## intermetallic TiMo5Ga2 (space group P-4m2)
r2SCAN results
unscreened plasma energy of free electrons: 2.72 eV
least unscreened plasma energy over polarisations: 2.53 eV
lowest plasmon: 21.21 eV
sunlight absorbed by an opaque piece: 38 %
daylight through a 10 nm film: 15 %
width of hyperbolic range: 0.00 eV

## Ni2Sb3 (nickel antimonide) (space group R-3c)
r2SCAN results
elastic constant (C11): 168 GPa
elastic constant (C12): 78.6 GPa
elastic constant (C13): 69.0 GPa
elastic constant (C33): 138 GPa
elastic constant (C44): 37.2 GPa
elastic constant (C14): 6.3 GPa

## intermetallic VMnRuPt (space group Pmmm)
r2SCAN results
theoretical band gap with spin-orbit coupling: 0.00 eV

## CaPd2Ag10 (space group Fmmm)
r2SCAN results
mean Bader basin volume (Ca): 14.9 Å³
mean Bader basin volume (Pd): 18.1 Å³
mean Bader basin volume (Ag): 19.0 Å³